Computed values

An O atom (bonded to 3 In at 2.06 to 2.11 Å) in non-crystalline In–Ga–Zn oxide with [In]:[Ga]:[Zn] = 10:1:1 (defect-free quenched configuration #7) was studied in r2SCAN (remark: such values missed their lab check; a learned potential made the glass), where its NQCC C_Q for ¹⁷O equals 3.42 MHz and its quadrupole asymmetry parameter η equals 0.73.